Simulation summary

InGaZnO₄ (amorphous, low density, 5.53 g/cm³), hydroxyl's O at interstitial H (charge +1); r²SCAN with half a core hole (remark: such values missed their lab check; a learned potential made the glass; some sites aren't minima in HSE06; some sites include a lasting rearrangement of the glass); onset of the O K-edge absorption (where the cross-section reaches 0.25 Mb, with 1 eV broadening, calibrated to ZnO's measured peak, mean over 37 sites) 533.65 eV; onset of the O K-edge absorption (where the cross-section reaches 0.25 Mb, with 1 eV broadening, calibrated to ZnO's measured peak, lowest of 37 sites) 532.45 eV; onset of the O K-edge absorption (where the cross-section reaches 0.25 Mb, with 1 eV broadening, calibrated to ZnO's measured peak, highest of 37 sites) 534.97 eV; scatter (1σ) of the onset of the O K-edge absorption (over 37 sites) 0.66 eV; onset of the O K-edge absorption (where the cross-section reaches 0.25 Mb, with 1 eV broadening, calibrated to ZnO's measured peak, mean over the 7 sites where it's bonded to 1 Ga and 2 Zn) 534.55 eV; onset of the O K-edge absorption (where the cross-section reaches 0.25 Mb, with 1 eV broadening, calibrated to ZnO's measured peak, mean over the 6 sites where it's bonded to 2 In) 533.09 eV